DFT results

1. B1 cadmium selenide: r2SCAN+rVV10 density 7.03 g cm⁻³, atomisation energy per atom 2.68 eV/atom, Fermi-level density of states 0.043 per eV per atom [lab value: CdSe (P63mc): cohesive energy 484 kJ/mol (heats of formation); CdSe (hexagonal, P63mc): density 5.67 g/cm³]
2. Gd2SiO5 (gadolinium oxyorthosilicate) (P21/c, no. 14): an estimate of Ce³⁺'s light (r2SCAN+U ΔSCF and a learned potential's force constants) estimated Stokes shift of the Ce³⁺ emission 0.17 eV, predicted full width at half maximum of each of the two Ce³⁺ emission sub-bands at 300 K 167 meV
3. Ba4ThO6 (R-3c, no. 167): r²SCAN formation energy per atom -3.09 eV/atom
4. GdGaO3 (Pnma), ion: O, by: vacancy, directions: 3: a search for hops corrected in HSE06 (with a learned potential, which alone relaxed some or all structures) (remark: here with no correction for the supercell's size) activation energy for oxygen migration in all three dimensions by the vacancy mechanism, calculated with HSE06 0.53 eV